Simulation summary

crystal	space group	case	functional	remark	result
Pb2LuTaO6	P21/c	F on O's site	a hydrogen-like model (on r²SCAN+rVV10's band mass)	a hydrogen-like estimate	HSE06 dopant donor ionization energy EC − ED 0.00 eV; deepest defect transition level measured from the nearer of the VBM and CBM (HSE06) 0.00 eV
Mg2O8Si3	C2/m	fluorine substitutional on oxygen (F_{O})	the study of a defect in HSE06 (on r²SCAN's structures)	-	HSE06 dopant donor ionization energy EC − ED 1.59 eV; acceptor transition level of the defect above the valence band maximum (HSE06) 5.75 eV; deepest defect transition level measured from the nearer of the VBM and CBM (HSE06) 1.59 eV
α-Cs2MoO4	Pnma	technetium substitutional on molybdenum (Tc_{Mo})	the study of a defect in HSE06 (with r²SCAN+rVV10's lattice and size correction)	-	HSE06 dopant donor ionization energy EC − ED 2.95 eV; acceptor transition level of the defect above the valence band maximum (HSE06) 5.40 eV; deepest defect transition level measured from the nearer of the VBM and CBM (HSE06) 2.95 eV
zircon-type LaO4V	-	fluorine substitutional on oxygen (F_{O})	the study of a defect in HSE06 (with r²SCAN's lattice and size correction)	-	HSE06 dopant donor ionization energy EC − ED 1.49 eV; deepest defect transition level measured from the nearer of the VBM and CBM (HSE06) 1.49 eV
InLiO2	R-3m	fluorine substitutional on oxygen (F_{O})	a hydrogen-like model (on r²SCAN's band mass)	a hydrogen-like estimate	HSE06 dopant donor ionization energy EC − ED 0.01 eV; deepest defect transition level measured from the nearer of the VBM and CBM (HSE06) 0.01 eV
LiAlO2	Pna21	Mg on Li's site	a hydrogen-like model (on r²SCAN's band mass)	a hydrogen-like estimate	HSE06 dopant donor ionization energy EC − ED 0.19 eV; deepest defect transition level measured from the nearer of the VBM and CBM (HSE06) 0.19 eV
β-ClHOZn	-	fluorine substitutional on oxygen (F_{O})	the study of a defect in HSE06 (with r²SCAN+rVV10's lattice and size correction)	-	HSE06 dopant donor ionization energy EC − ED 1.36 eV; acceptor transition level of the defect above the valence band maximum (HSE06) 4.05 eV; deepest defect transition level measured from the nearer of the VBM and CBM (HSE06) 1.36 eV
B2O6Zn3	R3c	fluorine substitutional on oxygen (F_{O})	the study of a defect in HSE06 (on r²SCAN's structures)	-	HSE06 dopant donor ionization energy EC − ED 0.18 eV; acceptor transition level of the defect above the valence band maximum (HSE06) 4.43 eV; deepest defect transition level measured from the nearer of the VBM and CBM (HSE06) 0.18 eV
antifluorite Na2O	-	calcium substitutional on sodium (Ca_{Na})	a hydrogen-like model (on r²SCAN's band mass)	a hydrogen-like estimate	HSE06 dopant donor ionization energy EC − ED 0.12 eV; deepest defect transition level measured from the nearer of the VBM and CBM (HSE06) 0.12 eV
LaO4Ta	P2/c	fluorine substitutional on oxygen (F_{O})	the study of a defect in HSE06 (with r²SCAN's lattice and size correction)	-	HSE06 dopant donor ionization energy EC − ED 0.79 eV; deepest defect transition level measured from the nearer of the VBM and CBM (HSE06) 0.79 eV
YHf2VO8	I-42m	F on O's site	the study of a defect in HSE06 (on r²SCAN's structures)	-	HSE06 dopant donor ionization energy EC − ED 1.36 eV; deepest defect transition level measured from the nearer of the VBM and CBM (HSE06) 1.36 eV
orthorhombic AgNO3	-	cadmium substitutional on silver (Cd_{Ag})	the study of a defect in HSE06 (on r²SCAN+rVV10's structures)	-	HSE06 dopant donor ionization energy EC − ED 0.81 eV; acceptor transition level of the defect above the valence band maximum (HSE06) 3.07 eV; deepest defect transition level measured from the nearer of the VBM and CBM (HSE06) 0.81 eV
ErNaO4Si	Pnma	fluorine substitutional on oxygen (F_{O})	the study of a defect in HSE06 (on r²SCAN's structures)	4f levels left out	HSE06 dopant donor ionization energy EC − ED 1.44 eV; acceptor transition level of the defect above the valence band maximum (HSE06) 4.67 eV; deepest defect transition level measured from the nearer of the VBM and CBM (HSE06) 1.44 eV
F20O4SiTe4	I-4	iodine substitutional on tellurium (I_{Te})	the study of a defect in HSE06 (with r²SCAN+rVV10's lattice and size correction)	-	HSE06 dopant donor ionization energy EC − ED 3.52 eV; acceptor transition level of the defect above the valence band maximum (HSE06) 4.48 eV; deepest defect transition level measured from the nearer of the VBM and CBM (HSE06) 2.68 eV
wakefieldite (O4VY)	-	fluorine substitutional on oxygen (F_{O})	the study of a defect in HSE06 (on r²SCAN+rVV10's structures)	-	HSE06 dopant donor ionization energy EC − ED 1.48 eV; deepest defect transition level measured from the nearer of the VBM and CBM (HSE06) 1.48 eV
La2Mo3O12	P-42_1m	technetium substitutional on molybdenum (Tc_{Mo})	the study of a defect in HSE06 (with r²SCAN's lattice and size correction)	-	HSE06 dopant donor ionization energy EC − ED 1.76 eV; acceptor transition level of the defect above the valence band maximum (HSE06) 4.39 eV; deepest defect transition level measured from the nearer of the VBM and CBM (HSE06) 1.76 eV
BiO4P	I4_1/amd	fluorine substitutional on oxygen (F_{O})	the study of a defect in HSE06 (on r²SCAN's structures)	-	HSE06 dopant donor ionization energy EC − ED 1.45 eV; acceptor transition level of the defect above the valence band maximum (HSE06) 4.44 eV; deepest defect transition level measured from the nearer of the VBM and CBM (HSE06) 1.45 eV
B2O3-II	-	fluorine substitutional on oxygen (F_{O})	the study of a defect in HSE06 (with r²SCAN's lattice and size correction)	-	HSE06 dopant donor ionization energy EC − ED 4.65 eV; acceptor transition level of the defect above the valence band maximum (HSE06) 5.98 eV; deepest defect transition level measured from the nearer of the VBM and CBM (HSE06) 4.65 eV
AcTaO4	I41/a	W on Ta's site	the study of a defect in HSE06 (on r²SCAN's structures)	-	HSE06 dopant donor ionization energy EC − ED 2.20 eV; acceptor transition level of the defect above the valence band maximum (HSE06) 5.47 eV; deepest defect transition level measured from the nearer of the VBM and CBM (HSE06) 2.20 eV
Al2S3	Cc	chlorine substitutional on sulfur (Cl_{S})	the study of a defect in HSE06 (with r²SCAN's lattice and size correction)	-	HSE06 dopant donor ionization energy EC − ED 1.27 eV; acceptor transition level of the defect above the valence band maximum (HSE06) 2.72 eV; deepest defect transition level measured from the nearer of the VBM and CBM (HSE06) 1.27 eV
DyErHoO6Y	Ibca	fluorine substitutional on oxygen (F_{O})	the study of a defect in HSE06 (on r²SCAN's structures)	4f levels left out	HSE06 dopant donor ionization energy EC − ED 0.43 eV; deepest defect transition level measured from the nearer of the VBM and CBM (HSE06) 0.43 eV
Ba2O9Si2Y2	P2_1/c	fluorine substitutional on oxygen (F_{O})	the study of a defect in HSE06 (on r²SCAN's structures)	-	HSE06 dopant donor ionization energy EC − ED 0.61 eV; deepest defect transition level measured from the nearer of the VBM and CBM (HSE06) 0.61 eV
Na3BiO3	I-43m	F on O's site	the study of a defect in HSE06 (with r²SCAN's lattice and size correction)	-	HSE06 dopant donor ionization energy EC − ED 1.98 eV; acceptor transition level of the defect above the valence band maximum (HSE06) 3.06 eV; deepest defect transition level measured from the nearer of the VBM and CBM (HSE06) 1.98 eV
AlDyO3	Pnma	silicon substitutional on aluminum (Si_{Al})	the study of a defect in HSE06 (with r²SCAN's lattice and size correction)	4f levels left out	HSE06 dopant donor ionization energy EC − ED 0.89 eV; acceptor transition level of the defect above the valence band maximum (HSE06) 6.64 eV; deepest defect transition level measured from the nearer of the VBM and CBM (HSE06) 0.89 eV